| Formula | Symmetry | Theory | Calculated E_gap [eV] |
|---|---|---|---|
| Al3In2P2As3 | R3m, No. 160 | rSCAN | 1.25 |